Crystal; Symmetry; Theory; Result
trigonal Hf3ZrPb2C2; P3m1, No. 156; DFT-r2SCAN; "solar absorptivity of a planar surface 44 %; localised surface plasmon Q factor (−ε_1/ε_2) for 450 nm light 0.00; power reflection coefficient at 450 nm 49 %; 450 nm reflectivity contrast between light polarizations 6 points"
BaPd2As2; P4/mmm; r²SCAN+rVV10; "solar absorptivity of a planar surface 52 %; localised surface plasmon Q factor (−ε_1/ε_2) for 800 nm light 0.05"
tetragonal CaMgIn6; P4/mmm, No. 123; DFT-r2SCAN; "solar absorptivity of a planar surface 15 %; localised surface plasmon Q factor (−ε_1/ε_2) for 532 nm light 2.47; power reflection coefficient at 532 nm 86 %; daylight transmittance at a film thickness of 10 nm 19 %; 532 nm reflectivity contrast between light polarizations 0 points"
cubic PdBi2; Fm-3m, No. 225; r²SCAN+rVV10; "solar absorptivity of a planar surface 28 %; localised surface plasmon Q factor (−ε_1/ε_2) for 800 nm light 0.63"
SrMgIn3; I-4m2; DFT-r2SCAN; "solar absorptivity of a planar surface 42 %; localised surface plasmon Q factor (−ε_1/ε_2) for 532 nm light 0.13; power reflection coefficient at 532 nm 58 %; daylight transmittance at a film thickness of 10 nm 18 %; 532 nm reflectivity contrast between light polarizations 5 points"
cubic Li2MgPt; F-43m, No. 216; DFT-r2SCAN; "solar absorptivity of a planar surface 28 %; localised surface plasmon Q factor (−ε_1/ε_2) for 633 nm light 0.90; power reflection coefficient at 633 nm 70 %; daylight transmittance at a film thickness of 10 nm 36 %; 633 nm reflectivity contrast between light polarizations 0 points; mean interband contribution to Im ε between 800 and 2500 nm 31.0"
tetragonal SrZn2Ga2; I4/mmm, No. 139; DFT-r2SCAN; "solar absorptivity of a planar surface 39 %; localised surface plasmon Q factor (−ε_1/ε_2) for 800 nm light 0.27; power reflection coefficient at 800 nm 59 %; daylight transmittance at a film thickness of 10 nm 24 %; 800 nm reflectivity contrast between light polarizations 22 points; principal plasma energy ratio ħω_p,mid/ħω_p,max 0.85"
Pd4ZnAl3; R-3m; DFT-r2SCAN; "solar absorptivity of a planar surface 22 %; localised surface plasmon Q factor (−ε_1/ε_2) for 633 nm light 4.28; power reflection coefficient at 633 nm 87 %; daylight transmittance at a film thickness of 10 nm 68 %; 633 nm reflectivity contrast between light polarizations 1 points"
tetragonal MgHgCd; P4mm, No. 99; DFT-r2SCAN; "solar absorptivity of a planar surface 13 %; localised surface plasmon Q factor (−ε_1/ε_2) for 300 nm light 4.41; power reflection coefficient at 300 nm 87 %; daylight transmittance at a film thickness of 10 nm 17 %; 300 nm reflectivity contrast between light polarizations 8 points; principal plasma energy ratio ħω_p,mid/ħω_p,max 0.97"
Li4Bi2Te; I4/mmm; DFT-r2SCAN; "solar absorptivity of a planar surface 42 %; localised surface plasmon Q factor (−ε_1/ε_2) for 633 nm light 1.07; power reflection coefficient at 633 nm 63 %; daylight transmittance at a film thickness of 10 nm 76 %"
orthorhombic CaAu; Cmcm, No. 63; DFT-r2SCAN; "solar absorptivity of a planar surface 39 %; localised surface plasmon Q factor (−ε_1/ε_2) for 633 nm light 0.86; power reflection coefficient at 633 nm 62 %; daylight transmittance at a film thickness of 10 nm 52 %; 633 nm reflectivity contrast between light polarizations 23 points; principal plasma energy ratio ħω_p,mid/ħω_p,max 0.74"
1T-PdSe2; P-3m1; r²SCAN+rVV10; "solar absorptivity of a planar surface 32 %; localised surface plasmon Q factor (−ε_1/ε_2) for 633 nm light 0.29; power reflection coefficient at 633 nm 66 %; daylight transmittance at a film thickness of 10 nm 16 %; 633 nm reflectivity contrast between light polarizations 7 points; mean interband contribution to Im ε between 800 and 2500 nm 45.6"
trigonal AcAlI; P-3m1, No. 164; DFT-r2SCAN; "solar absorptivity of a planar surface 65 %; localised surface plasmon Q factor (−ε_1/ε_2) for 633 nm light 0.00; power reflection coefficient at 633 nm 31 %; daylight transmittance at a film thickness of 10 nm 45 %"
LuAu3; Pmmn; r²SCAN+rVV10; "solar absorptivity of a planar surface 35 %; localised surface plasmon Q factor (−ε_1/ε_2) for 633 nm light 0.49; power reflection coefficient at 633 nm 63 %"
cubic SrPdSi; P2_13, No. 198; DFT-r2SCAN; "solar absorptivity of a planar surface 47 %; localised surface plasmon Q factor (−ε_1/ε_2) for 633 nm light 0.00; power reflection coefficient at 633 nm 52 %; daylight transmittance at a film thickness of 10 nm 25 %"
SrIn3Sn2; Cmmm; DFT-r2SCAN; "solar absorptivity of a planar surface 22 %; localised surface plasmon Q factor (−ε_1/ε_2) for 633 nm light 1.08; power reflection coefficient at 633 nm 78 %; daylight transmittance at a film thickness of 10 nm 18 %"
tetragonal BaZnSb2; I4/mmm, No. 139; r²SCAN+rVV10; "solar absorptivity of a planar surface 54 %; localised surface plasmon Q factor (−ε_1/ε_2) for 1550 nm light 1.33; power reflection coefficient at 1550 nm 66 %; daylight transmittance at a film thickness of 10 nm 51 %; 1550 nm reflectivity contrast between light polarizations 57 points; principal plasma energy ratio ħω_p,mid/ħω_p,max 1"
ScCo2Si2; I4/mmm; DFT-r2SCAN; "solar absorptivity of a planar surface 45 %; localised surface plasmon Q factor (−ε_1/ε_2) for 633 nm light 0.29; power reflection coefficient at 633 nm 52 %; 633 nm reflectivity contrast between light polarizations 23 points; principal plasma energy ratio ħω_p,mid/ħω_p,max 0.69"
hexagonal CsKAu2; P-6m2, No. 187; r²SCAN+rVV10; "solar absorptivity of a planar surface 58 %; localised surface plasmon Q factor (−ε_1/ε_2) for 1064 nm light 1.53; power reflection coefficient at 1064 nm 50 %; daylight transmittance at a film thickness of 10 nm 88 %; 1064 nm reflectivity contrast between light polarizations 69 points"
LuNi2Si2; I4/mmm; DFT-r2SCAN; "solar absorptivity of a planar surface 41 %; localised surface plasmon Q factor (−ε_1/ε_2) for 633 nm light 0.26; power reflection coefficient at 633 nm 51 %; 633 nm reflectivity contrast between light polarizations 12 points; principal plasma energy ratio ħω_p,mid/ħω_p,max 0.76"
tetragonal SrTl3; I4/mmm, No. 139; DFT-r2SCAN; "solar absorptivity of a planar surface 22 %; localised surface plasmon Q factor (−ε_1/ε_2) for 532 nm light 1.74; power reflection coefficient at 532 nm 80 %; daylight transmittance at a film thickness of 10 nm 24 %; 532 nm reflectivity contrast between light polarizations 3 points; principal plasma energy ratio ħω_p,mid/ħω_p,max 0.98"
CaY2Zn4Ge2; P-3m1; DFT-r2SCAN; "solar absorptivity of a planar surface 49 %; localised surface plasmon Q factor (−ε_1/ε_2) for 633 nm light 0.00; power reflection coefficient at 633 nm 47 %; daylight transmittance at a film thickness of 10 nm 28 %"
monoclinic Hf4CNCl4; P2/m, No. 10; r²SCAN+rVV10; "solar absorptivity of a planar surface 51 %; localised surface plasmon Q factor (−ε_1/ε_2) for 633 nm light 0.30; power reflection coefficient at 633 nm 53 %; 633 nm reflectivity contrast between light polarizations 38 points"
tetragonal BaGa2Al2; I4/mmm, No. 139; DFT-r2SCAN; "solar absorptivity of a planar surface 41 %; localised surface plasmon Q factor (−ε_1/ε_2) for 250 nm light 1.19; power reflection coefficient at 250 nm 65 %; daylight transmittance at a film thickness of 10 nm 13 %; 250 nm reflectivity contrast between light polarizations 6 points"